compound; symmetry; system; functional; remark; result
α-AlF3, (11-20) surface; -; reaction Al(C2H5)* + F* + Zn(C2H5)2(g) → Al(C2H5)2* + ZnF(C2H5)(g) at a top Al atom (originally bonded to 5 F), cell area 1.39 nm²; r2SCAN+rVV10; "not checked against measurements; a state may be metastable"; reaction energy of the ligand's uptake 2.15 eV
amorphous indium-gallium oxide (1:2 In:Ga); -; "O atom (bonded to 2 In and 1 Ga; 2.65 Å from the defect) at an O vacancy holding one H (charge -1; as H on metal; the missing O was bonded to 1 In and 3 Ga; nearest metals Ga at 1.4 Å, Ga at 2.0 Å, Ga at 2.3 Å, In at 3.1 Å and Ga at 3.3 Å)"; r²SCAN; "such values missed their lab check; a learned potential made the glass; metals trap two of the electrons, and in HSE06 such forms are almost never as stable as charge +1"; "quadrupole coupling C_Q of ¹⁷O -3.98 MHz; field-gradient asymmetry η 0.64"
the reaction SiCl4* → SiCl3* + Cl* on Si-terminated TaSi2(10-12) precovered with 6.5 CH3O per nm²; -; 1.53 nm² cell; harmonic transition-state theory on RPBE//rev-vdW-DF2; "the barrier may be too high, as the path starts above the reactants' lowest state; the surface itself rearranges; the layer rearranges into a higher form than its reference, and a lower one may exist; the barrier may be too low, as DFT didn't follow the whole path; may be too fast, as any rise to the separated fragments isn't counted; the reactant is unbound in this method, so this means little"; "log10 of the forward rate constant in s⁻¹ (200 °C) -8.2; log10 of the forward rate constant in s⁻¹ (300 °C) -4.4; log10 of the forward rate constant in s⁻¹ (400 °C) -1.8"
orthorhombic IrSi; Pnma; Nb_Ir; r²SCAN; -; "Bader charge of Nb 1.31 e; magnetic moment of Nb 0 μB; relaxation volume 5.4 Å³; shortest Nb-Si distance 2.56 Å; shortest Nb-Ir distance 2.70 Å"